First-principles data

MgZn3O4 (space group #156), Y_Mg defect, substituted fraction x = 1/4
functional: PET-OMat-S (machine-learned potential)
substitution energy: -0.6 eV

LaAl2Ge2 (space group P-3m1), In substituting for Ge, 1 in 12
functional: optB86b-vdW
remark: doubtful: it includes the strain energy of another functional's geometry
substitution energy: 1.0 eV

CdCl2 (space group P-4m2), Cu substituting for Cd, 1 in 8
functional: PET-OMat-S+D3(BJ) (machine-learned potential)
substitution energy: 2.2 eV

D022 vanadium trialuminide (space group #139), Ge_Al defect (site 2 of 2), substituted fraction x = 1/27
functional: optB88-vdW
remark: doubtful: it includes the strain energy of another functional's geometry
substitution energy: 0.7 eV

BAl3P2As2 (space group P3m1), Zn substituting for B, 1 in 4
functional: PET-OMAD-S (machine-learned potential)
substitution energy: -0.8 eV

Hf6CN5 (space group #164), S_N defect (site 1 of 3), substituted fraction x = 1/15
functional: DFT (PBEsol)
remark: doubtful: it includes the strain energy of another functional's geometry
substitution energy: 2.8 eV

CaGaN (space group #129), C_N defect, substituted fraction x = 1/8
functional: SevenNet-l3i5 (machine-learned potential)
substitution energy: 3.2 eV

GeSnO4 (space group #65), In_Ge defect, substituted fraction x = 1/4
functional: DFT (PBE)
remark: doubtful: it includes the strain energy of another functional's geometry
substitution energy: 1.8 eV